DFT results

magnesium nickel copper germanide (Mg₂NiCuGe₂) in #72
functional: r²SCAN
hyperbolic spectral bandwidth Δ(ħω): 0.00 eV
average interband ε₂ between 800 and 2500 nm: 25

Ti3Rh2Zn in P-3m1
functional: r²SCAN
hyperbolic spectral bandwidth Δ(ħω): 0.00 eV
average interband ε₂ between 800 and 2500 nm: 48

ordered Hf₀.₅Ti₀.₅Nb₇ in #65
functional: r²SCAN
hyperbolic spectral bandwidth Δ(ħω): 0.00 eV
average interband ε₂ between 800 and 2500 nm: 42

Sr2Cu3Zn in Fmmm
functional: r²SCAN
hyperbolic spectral bandwidth Δ(ħω): 0.00 eV
average interband ε₂ between 800 and 2500 nm: 20

intermetallic MgRh₂Ga₂ in #127
functional: r²SCAN
hyperbolic spectral bandwidth Δ(ħω): 0.00 eV
average interband ε₂ between 800 and 2500 nm: 19

intermetallic Y₃Cu₅ in #63
functional: r²SCAN
hyperbolic spectral bandwidth Δ(ħω): 0.00 eV
average interband ε₂ between 800 and 2500 nm: 53

MgAg3ZnGa in P21/m
functional: r²SCAN
hyperbolic spectral bandwidth Δ(ħω): 0.00 eV
average interband ε₂ between 800 and 2500 nm: 71

FeCo6Ga in P-6m2
functional: r²SCAN
hyperbolic spectral bandwidth Δ(ħω): 0.00 eV
average interband ε₂ between 800 and 2500 nm: 52

intermetallic Sr₂RhPd₄Sn₃ in #115
functional: r²SCAN
hyperbolic spectral bandwidth Δ(ħω): 0.00 eV
average interband ε₂ between 800 and 2500 nm: 30

intermetallic Mg₃Al₁₁ in #71
functional: r²SCAN
hyperbolic spectral bandwidth Δ(ħω): 0.00 eV
average interband ε₂ between 800 and 2500 nm: 80

intermetallic Sc₄RuRh₃ in #47
functional: r²SCAN
hyperbolic spectral bandwidth Δ(ħω): 0.00 eV
average interband ε₂ between 800 and 2500 nm: 42

intermetallic ZrTa₅Nb₄ in #123
functional: r²SCAN
hyperbolic spectral bandwidth Δ(ħω): 0.00 eV
average interband ε₂ between 800 and 2500 nm: 34

Y5AgGa4 in P4/mmm
functional: r²SCAN
hyperbolic spectral bandwidth Δ(ħω): 0.00 eV
average interband ε₂ between 800 and 2500 nm: 34

HfZrAuN in Cmcm
functional: r²SCAN
hyperbolic spectral bandwidth Δ(ħω): 0.00 eV
average interband ε₂ between 800 and 2500 nm: 32

intermetallic Sr₃Zn₉Al₂ in #71
functional: r²SCAN
hyperbolic spectral bandwidth Δ(ħω): 0.00 eV
average interband ε₂ between 800 and 2500 nm: 54

yttrium zinc indium oxide (Y₄ZnInO) in #63
functional: r²SCAN
hyperbolic spectral bandwidth Δ(ħω): 0.00 eV
average interband ε₂ between 800 and 2500 nm: 33

AlB2-type uranium diboride
functional: r²SCAN
hyperbolic spectral bandwidth Δ(ħω): 0.00 eV
average interband ε₂ between 800 and 2500 nm: 42

La2YAg2 in P21/m
functional: r²SCAN
hyperbolic spectral bandwidth Δ(ħω): 0.00 eV
average interband ε₂ between 800 and 2500 nm: 45

gold tin antimonide (AuSn₂Sb) in #160
functional: r2SCAN+rVV10
hyperbolic spectral bandwidth Δ(ħω): 0.00 eV
average interband ε₂ between 800 and 2500 nm: 63

SrAu5Sn2 in Immm
functional: r²SCAN
hyperbolic spectral bandwidth Δ(ħω): 0.00 eV
average interband ε₂ between 800 and 2500 nm: 36

intermetallic La₃AuAl₃ in #12
functional: r²SCAN
hyperbolic spectral bandwidth Δ(ħω): 0.00 eV
average interband ε₂ between 800 and 2500 nm: 35

gold tin selenide (AuSn₅Se₄) in #139
functional: r2SCAN+rVV10
hyperbolic spectral bandwidth Δ(ħω): 0.00 eV
average interband ε₂ between 800 and 2500 nm: 28

CaMg3Cu2 in P6/mmm
functional: r²SCAN
hyperbolic spectral bandwidth Δ(ħω): 0.00 eV
average interband ε₂ between 800 and 2500 nm: 42

intermetallic Sc₄Pd₃Zn₂ in #12
functional: r²SCAN
hyperbolic spectral bandwidth Δ(ħω): 0.00 eV
average interband ε₂ between 800 and 2500 nm: 31